DFT results

With rSCAN, we obtain for a neutral missing calcium atom (VCa) in C15 Al2Ca (supercell of 24 atoms) a density of states within about 0.4 eV of the Fermi level of 0.508 states/eV per atom.
Calculations on WMoPbBaO8 [I-4] with SCAN yield a volume of 15.6 Å³/atom.
With PBEsol+D3, we obtain for a (100)-oriented surface of silver antimonide Ag3Sb [Pmmn] (9.8 Å slab) a work function of 4.48 eV.
Calculations on a neutral P vacancy (next to 1 Al, 2 Ga and 1 In) in In2Ga2AlP5 [Cm] (30-atom cell) with PBE yield a calculated widest gap near the Fermi level of 0.607 eV and a calculated gap between filled and empty levels of 0.000 eV.
With PBE, we obtain for a strontium atom occupying a lanthanum lattice site (SrLa) in CaCu5-type Cu5La [P6/mmm] (1 out of 6) a density of states within about 0.4 eV of the Fermi level of 0.576 states/eV per atom.
Calculations on the indium aluminum nitride InAl2N3 [P3m1] with PET-MAD-S 1.6 (machine-learned potential) yield a formation energy of -1.02 eV/atom.
With PBE, we obtain for the (100) surface of Ge5Si [I-4m2] (8.1 Å film, hydrogen-capped) an ionization potential of 4.52 eV.
With PBEsol, we obtain for a neutral missing hydrogen atom (VH) in NaH6Al3Se2O14 [R-3m] (supercell of 26 atoms) a net spin moment of the cell of 1 μB and a largest spin moment on one atom of 0.591 μB.